Computed values

## Ge-alloyed polar Pca2₁ Hf0.75Zr0.25O2 with Ge on 6.25% of cation sites, stress-free, one quasi-random Hf23Zr7Ge2O64 cell, single domain, axis 1 the long one and 3 along the polarization as counted from fluorite
LDA results
remark: not checked against measurements
C44: 87 GPa
C55: 80 GPa
C66: 122 GPa

## S-for-anion substituted Pca21 ZrO2, 1.56% of the anion sites, stress-free, Zr32O63S cell, single domain, axis 1 the long one and 3 along the polarization as counted from fluorite
r2SCAN+rVV10 results
remark: not checked against measurements
C44: 84 GPa
C55: 89 GPa
C66: 123 GPa

## ZrO2 (polar orthorhombic, No. 29) doped with Mg and Ta on 6.25% and 12.5% of the cation sites respectively, stress-free, one quasi-random Zr26Ta4Mg2O64 cell, single domain, axis 1 the long one and 3 along the polarization as counted from fluorite
PBEsol results
remark: not checked against measurements
C44: 76 GPa
C55: 76 GPa
C66: 112 GPa

## cation–anion codoped Pca2₁ Hf0.5Zr0.5O2 (Gd on 12.5% of cation sites, F on 6.25% of anion sites), stress-free, one quasi-random Hf14Zr14Gd4O60F4 cell, single domain, axis 1 the long one and 3 along the polarization as counted from fluorite
HSE06 results
remark: not checked against measurements
C44: 86 GPa
C55: 76 GPa
C66: 110 GPa

## polar orthorhombic (Pca21) HfO2 with N on 1.56% of the anion sites and H on 1.56% of the anion sites, stress-free, Hf32O62NH cell, single domain, axis 1 the long one and 3 along the polarization as counted from fluorite
PBEsol results
remark: not checked against measurements
C44: 88 GPa
C55: 92 GPa
C66: 130 GPa

## Hf0.5Zr0.5O2 (polar orthorhombic, No. 29) doped with Al and P on 6.25% and 6.25% of the cation sites respectively, stress-free, one quasi-random Hf14Zr14Al2P2O64 cell, single domain, axis 1 the long one and 3 along the polarization as counted from fluorite
HSE06 results
remark: not checked against measurements
C44: 80 GPa
C55: 50 GPa
C66: 81 GPa